First-principles data

ωB97X-D3(BJ) gives the exit-channel complex of the gas-phase RuH(O)F₃ + SiH₄ → RuH₂(O)F₂ + SiH₃F ligand exchange (spin singlet) a Si-F distance (bond that the reaction forms) of 1.62 Å and a Si-F Mayer bond order (bond that the reaction forms) of 0.96. ωB97X-D3(BJ) predicts that the exit-channel complex of the gas-phase InF₃ + SiCl₄ → InClF₂ + SiCl₃F ligand exchange (spin singlet) has a Si-F distance (bond that the reaction forms) of 1.63 Å and a Si-F Mayer bond order (bond that the reaction forms) of 0.96.